α-cristobalite SiO2(101) with 4.9 single silanols per nm², loss peak (mostly the O-H stretch of weakly hydrogen-bonded OH bonded to Si; the lower in wavenumber of 2 such) in the infrared difference spectrum (after less before, reacting groups only, field normal to the surface, 20 cm-1 line width) of the step O-H* + RuCpEt(CO)2 → O-Ru(C5H5)(CO)2* + C2H6, 1.6 nm² cell
functional: r2SCAN+rVV10
remark: not checked against measurements; the product may have lower forms
integrated IR intensity of a single line as high as the loss peak, per cell: 71 km/mol

gaseous RhO(hfac)(CO)2, hfac: hexafluoroacetylacetonate
functional: ωB97M-V//ωB97X-D3(BJ)
remark: a species has a lower, rearranged form
E(singlet) − E(triplet): 8.4 kJ mol⁻¹

amorphous InGaZnO4 with 6.9 OH per nm², band of the O-H stretch of OH bonded to Ga and W (one mode per cell) at the reacting site after the step O-WF5* + H2O → O-WF4(OH)* + HF (earlier: WF6 binds at O-H and loses F as HF), 1.2 nm² cell
functional: PBEsol
remark: not checked against measurements; one small patch, and a learned potential made the glass; the product may have lower forms
I_IR per cell (E ⊥ surface): 59 km/mol

CO on clean Re(0001), 0.95 intact molecules per nm²
functional: RPBE
shortest interfacial C-Re bond, adsorbate C to substrate Re: 2.18 Å

(100) crystal plane of beta-phase ZrF₄, as a surface, reaction Zr* + 4 F* + NMe3(g) → Zr vacancy + ZrF4(NMe3)(g) at a top Zr atom (originally bonded to 6 F), cell area 1.54 nm²
functional: r2SCAN+rVV10
remark: not checked against measurements
ΔE_rxn per atom removed (overall reaction): 2.22 eV

monoclinic HfO2 in P21/c, C on O's site next to La on Hf's site, on the O site with 3 Hf neighbours at a mean 2.08 Å, net spin 1 μB at charge +2 and 2 μB at charge +1, in a metastable form at charge +2
functional: DD-r2SCAN
remark: it has rearranged away from the named sites; one charge is never the lowest (negative U)
ΔQ (+2/+1): 3.11 amu^½ Å
largest single-atom relaxation between charge states +2 and +1: 0.19 Å

4H-SiC in P6₃mc, Al at the Si position neighboring a Si-on-C antisite (Al_{Si}–Si_{C}), on the quasi-cubic site of C and the quasi-cubic site of Si, net spin 1 μB at charge 0 and 0 μB at charge -1
functional: HSE06
remark: the pair isn't bound at some charges
acceptor level (0/-) above E_v: 1.44 eV
acceptor level (0/-) below E_c: 1.70 eV

bare TiN(100), ordered monolayer of the sulfonic acid C8H18O3S (R-SO3H → RSO3* + ½ H2, R = octyl), 4.48 molecules per nm², 2 per cell
functional: rev-vdW-DF2
remark: this kind of calculation missed its lab check
d_SAM (top uncoated-surface atom to top adsorbate atom, excl. H): 11.0 Å

MgO, B at the Mg position (B_{Mg}), charge 0, C3v symmetry, local vibrational mode: the highest of 2
functional: r2SCAN
remark: its lab check passed, but had no case like this
wave number within the harmonic approximation: 770 cm^-1
ω_harm (defect B: ¹¹B → ¹⁰B): 796 cm^-1

amorphous InGaZnO_x (In/Ga/Zn molar ratio 1/3/2), O atom (bonded to 2 In and 1 Ga; 2.37 Å from the defect) at interstitial H (charge +1; as a hydroxyl; nearest metals Ga at 2.4 Å, In at 2.6 Å, Ga at 2.7 Å, Zn at 2.9 Å and Ga at 3.2 Å)
functional: r2SCAN
remark: not checked against measurements; a learned potential made the glass; without the cell's charged background, about 0.2 eV higher per unit of positive charge; with the core hole its sign may differ
O 1s binding energy shift in the initial-state approximation, relative to the O mean in the pristine film: -0.47 eV
initial-state O 1s core-level binding energy shift relative to the same atom in the defect-free structure: -0.01 eV

AlN, Ti at the Al position neighboring Y at the Al position (Ti_{Al}–Y_{Al}), charge 0, spin 1/2, about Cs symmetry, nucleus: N with 3 Al at 1.90 to 1.92 Å, 1 Ti at 2.05 Å and 1 Y at 2.90 Å, 2.05 Å from the atom with the most spin
functional: HSE06
PAW-sphere p spin population of the atom: 0.006 electrons

Ge, N at a substitutional site neighboring Si at a substitutional site (N_{Ge}–Si_{Ge}), at the measured lattice, charge 0, spin 1/2, about Cs symmetry, nucleus: Ge with 4 Ge at 2.45 Å, 4.0 Å from the atom with the most spin, mean of 2 alike
functional: HSE06
spin-up minus spin-down electron count in the atom's Voronoi cell: 0.036 electrons
atomic s spin population ρ_s (PAW sphere): 0.004 electrons
PAW-sphere p spin population of the atom: 0.017 electrons
d-projected spin magnetization within the atom's PAW sphere: 0.001 electrons

hydrogen-passivated Si(100)-2×1 surface with a single H on every dimer atom, F atom (bonded to Ta; F-Ta 1.87 Å; one of 4 alike) of intact adsorbed TaF5, surface coverage 0.85 nm⁻²
functional: r2SCAN ΔSCF on r2SCAN+rVV10 geometries
remark: not checked against measurements; less sure, as electrons probably drifted into a level that the hole pulls down
E_B(F 1s) minus mean E_B of the 5 F bonded to Ta in gaseous TaF₅: -2.50 eV
final-state component of the F 1s core-level shift (CLS) vs. F bonded to Ta in gas-phase TaF₅, mean of 5 such atoms: -1.65 eV

bare α-Al₂O₃(0001) slab, band of the antisymmetric N-C stretch of CH3 bonded to N (the higher in wavenumber of 2 such; one mode per cell) at the reacting site after the step SiMe2(NMe2)2 → SiMe2(NMe2)* + NMe2*, simulation cell of 1.4 nm²
functional: PBEsol
remark: not checked against measurements; other bonds also changed, which the equation doesn't show; the product may have lower forms
I_IR per cell (E ⊥ surface): 0.1 km/mol

CO adsorbed on Si-terminated PtSi(011) (axes b < a < c) precovered with 12.7 Pt per nm², 1.58 nm² cell
functional: rev-vdW-DF2
remark: the surface itself rearranges; the layer rearranges into a lower form than its reference; an adsorbed state may be short-lived; the layer has a lower arrangement that the search missed; the layer is metastable
nearest-neighbour C_ads–Pt_surf distance: 1.98 Å
length of the C–O bond in the adsorbed state: 1.17 Å

Ge monomer on bare GaN(101̄0)
functional: r2SCAN+rVV10
remark: a lower site may have been missed; the adatom is metastable, as it's lower once it enters or rearranges the surface
shortest adatom–N bond length at the global-minimum site: 1.96 Å
elevation above the unadsorbed surface's outermost atom at the energetically lowest site: 1.73 Å
QTAIM (Bader) charge at the minimum-energy site: 0.50 e
size of the adatom's Hirshfeld spin moment at its lowest-energy binding site: 0.00 Bohr magnetons

a bilayer of α-In2Se3-type In2S3 (fourfold side up) on α-In2Se3-type In2S3 (fourfold side down) in AbBcA BaCcB stacking, at +2% biaxial strain, sites lettered from the bottom, anions in capitals
functional: r2SCAN+rVV10
remark: not checked against measurements
interlayer distance between facing atomic planes: 2.936 Å
electrostatic potential of the top vacuum region relative to the bottom one: -12.3 mV
wavenumber of the rigid-layer shear mode: 16.4 cm^-1
ω_LBM (rigid layers): 26.4 cm^-1
ΔV (electrostatic potential averaged over atomic sites, top layer − bottom layer): -12.1 mV
bottom-to-top interlayer electron transfer Δn: -0.27 ×10¹² cm⁻²

rhombohedral Bi₂Se₃, As at the Se position (As_{Se}), 6c Wyckoff site, 3-fold coordinated by bismuth at 2.85 Å on average, optimal growth conditions for incorporation, arsenic and selenium chemical potentials of 0 and -0.67 eV relative to the pure elements
functional: r2SCAN+rVV10 with HSE06 band edges
remark: an unsure finite-size correction; not checked against measurements
charge-state +5 formation energy (E_F at the VB maximum): 0.23 eV

a single Ni adatom at an A step (with a square microfacet) of Pd(111)
functional: transition-state theory on PBEsol
remark: the same calculation in r2SCAN+rVV10 missed its lab check on barriers; only a scale, as the barrier is under 3 kT
terrace diffusion hop rate per path at 400 °C: 2.5e+11 s⁻¹

(0001)-oriented β-Si₃N₄ with surface concentrations of 6.0 × 10¹⁴ NH₂/cm² and 6.0 × 10¹⁴ NH/cm², C atom (in C6H18N3Zr; bonded to 3 H and N; one of 2 alike) of the adsorbed product of the step N-Zr(NEtMe)3* + NH3 → N-Zr(NH2)(NEtMe)2* + HNEtMe (earlier: Zr(NEtMe)4 binds at N-H and loses NEtMe as HNEtMe), surface coverage 0.67 nm⁻²
functional: r2SCAN on r2SCAN+rVV10 geometries
remark: the product may have lower forms
atoms-in-molecules (AIM) charge on C in the ground state: 0.38 e
QTAIM charge of C in the presence of the core hole, including the hole's charge: -0.74 e
change in adsorbate Bader electron population from the ground state to the core-hole state (overestimates electron transfer): 0.14
peak-to-peak variation of the initial-state carbon 1s shift among like atoms: 0.21 eV

tetragonal polymorph of HfO₂ (P42/nmc) with 6.25% of its cation sites taken by Ba and 12.5% by Ta, unstressed, disorder represented by a single Hf₂₆Ta₄Ba₂O₆₄ quasirandom cell
functional: HSE06
remark: not checked against measurements; the tetragonal cell is distorted, and is tetragonal only on average
theoretical band-gap energy (counting any defect levels): 5.02 eV

amorphous MgAl2O4, one Ne atom, at one cell's lowest site, centred 2.49 Å from the nearest atom of the undisturbed glass, closest contact Ne to Mg 2.50 Å
functional: r2SCAN on r2SCAN+rVV10 geometries
remark: not checked against measurements; a learned potential made the glass
binding energy of the dissolved species in the host (free gas as zero, negative if bound): 0.15 eV

Cl_O in amorphous In-Ga-Zn-O (In:Ga:Zn = 2:3:1), O site originally coordinated by two Ga at 1.84 and 1.85 Å and one In at 2.16 Å
functional: HISS
remark: a learned potential made the glass; not checked against measurements; one site in one model
Fermi level, counted upwards from the conduction band minimum, at which the ion takes two electrons and parts into a neutral O vacancy and a distant ion (charge +1): -0.41 eV

C(CH₃)CH₂CH₂CH₂CH ring adsorbed on the silicon-terminated (210) face of HfSi (axes ordered b < c < a)
functional: rev-vdW-DF2
remark: this method missed its lab check on binding energies
ΔG_ads (harmonic approximation, 200 °C, 10 Pa): 0.35 eV
ΔG_ads (harmonic approximation, 300 °C, 10 Pa): 0.61 eV
ΔG_ads (harmonic approximation, 400 °C, 10 Pa): 0.86 eV

amorphous indium tungsten zinc oxide (In:W:Zn = 3:1:2 in atomic ratio) with interstitial hydrogen, q = -1, hydroxyl with O–W = 2.04 Å and O–In = 2.34 Å, next O at 1.73 Å from H
functional: r2SCAN
remark: a learned potential made the glass; this method's wavenumbers just missed their lab check
O-H stretching mode frequency (harmonic): 3212 cm^-1
d_O-H: 0.990 Å
net atomic charge of H from Bader analysis: 0.62 e

the aqueous cleavage of the Si-Si bond of SiH3-SiH3 (a cluster model of silicon) by OH⁻, no further explicit waters, etchant at 1 mol/L, associative path
functional: PBE0-D3(BJ)/SMD//B3LYP-D4
remark: this method missed its lab check; the vibrations don't confirm a saddle; with so few waters the barrier may be far off
overall free-energy barrier ΔG‡ (25 °C, largest climb from the reactants or any earlier minimum): 30.7 kJ mol⁻¹
decadic logarithm of the Eyring–Polanyi rate per bond in s⁻¹ at 25 °C with etchant at 1 mol dm⁻³: 7.4

(1̄11) crystal plane of beta-phase ZrF₄, as a surface, reaction ZrH2* + F* + H2(g) → ZrH3* + HF(g) at a top Zr atom (originally bonded to 6 F), cell area 1.80 nm²
functional: HSE06-D3(BJ)//r2SCAN+rVV10
remark: not checked against measurements
reaction energy of the ligand uptake step: 1.75 eV

layered hexagonal phase of AlN with an yttrium cation fraction of 8.33%, constrained to stay flat, film constrained in plane to the (0001) net of the wurtzite phase, equibiaxial strain -2%, alloy modeled by one Al₄₄Y₄N₄₈ SQS
functional: r2SCAN+rVV10
remark: not checked against measurements
a-axis lattice parameter: 3.103 Å
c-axis lattice constant: 4.668 Å

the reaction AlH3(N(CH3)3)* → AlH3* + N(CH3)3* on Mo(110) precovered with 14.3 Al per nm², 1.12 nm² cell
functional: RPBE//rev-vdW-DF2
activation energy (E_a) relative to the adsorbed reactant state: 0.47 eV
apparent activation energy relative to the gas-phase reactant: -0.36 eV

HfZrO₄ in Pc, C at the O position neighboring Y at the Hf position (C_{O}–Y_{Hf}), polar orthorhombic phase, Hf and Zr in alternate (001) planes, charge 0, spin 1/2, on the O site with 2 Hf and 2 Zr at a mean 2.19 Å, about C1 symmetry, nucleus: Y with 7 O at 2.16 to 3.02 Å and 1 C at 2.61 Å, part of the defect, 2.61 Å from the atom with the most spin
functional: HSE06
remark: this charge is never the stable one; the isotropic part lacks core polarization
⁸⁹Y principal hyperfine coupling constant (smallest in magnitude): -7.74 MHz
⁸⁹Y HFC principal value (middle in magnitude): -7.94 MHz
⁸⁹Y HFC principal value (largest in magnitude): -16.3 MHz

amorphous InGaZnO_x (In/Ga/Zn molar ratio 2/2/1), O atom (neighbours Zn at 1.93 Å (which has 5 O), In at 2.13 Å (5 O), In at 2.23 Å (6 O), In at 2.61 Å (6 O)), quenched sample no. 8, free of defects, convolved with a 1 eV broadening function, energies calibrated on the observed peak of ZnO
functional: r2SCAN with half a core hole
remark: such values missed their lab check; a learned potential made the glass
onset energy of the oxygen K-edge NEXAFS spectrum at the 0.25 Mb level: 531.08 eV
center of gravity of the O K-edge absorption from 528 to 548 eV: 538.54 eV
position of the 1st of 6 absorption peaks at the O K edge: 532.5 eV
O K-edge XAS peak position (peak 2 of 6): 534.4 eV
photon energy at the 3rd of 6 O K-edge absorption maxima: 537.8 eV
O K-edge XANES peak energy (peak 4 of 6): 539.2 eV

zinc-blende CdTe in F-43m, Ge on Cd's site
functional: r2SCAN+rVV10
number of singly occupied orbitals in the +2 charge state: 0.0
number of singly occupied orbitals in the +1 charge state: 1
number of singly occupied orbitals in the 0 charge state: 0.0
m_loc(Ge), q = +1, PAW-sphere projection: 0.12 Bohr magnetons